crystal	space group	case	functional	remark	max. displacement of host atoms [Å]
Ga7Ag	Fm-3m	neutral native Ga interstitial, 32-atom supercell	PBEsol	doubtful: a reported test of magnetic order or of stability may not show what is said of it	0.810
BaRuPtO6	P312	neutral O interstitial, 27-atom cell	r2SCAN	-	0.807
RhZrAs	F-43m	neutral native Rh interstitial, 24-atom supercell	r2SCAN	-	0.071
Ga4BP5	R3m	neutral B vacancy, 40-atom supercell	r2SCAN	-	0.451
HPbSeBr	C2/m	neutral H interstitial, 24-atom cell	r2SCAN+rVV10	-	2.972
TiUCsTe5	Pmma	neutral H at an interstitial site, 32-atom supercell	PBEsol	-	0.267
AlZr6Te2	P31m	neutral native Al interstitial, 27-atom supercell	r2SCAN	-	1.234
Sn2AlMgSr	I-4m2	neutral N at an interstitial site, 45-atom supercell	r2SCAN	-	0.735
ZrMgSi2O7	C2	neutral Cu at an interstitial site, 33-atom supercell	r2SCAN	-	0.787
Sr2PbGe2	Cmmm	neutral Pb vacancy, 30-atom cell	r2SCAN	-	0.116
CrLi2Cl4	C2/c	neutral O at an interstitial site, 28-atom supercell	r2SCAN	not the ground state	1.193
Ir4Y2GeSi3	P-4m2	neutral B at an interstitial site, 30-atom supercell	r2SCAN	-	0.359
NbOCl2Br	C2	neutral Nb vacancy, 30-atom cell	rVV10	-	1.912
PtLa8As3Te4	R-3m	neutral native Te interstitial, 32-atom supercell	r2SCAN	-	2.769
AlInN2	Pmn2_1	neutral native N interstitial, 32-atom supercell	r2SCAN	-	0.791
La9Ru4In5	I4/mmm	neutral Ru interstitial, 36-atom cell	r2SCAN	-	0.614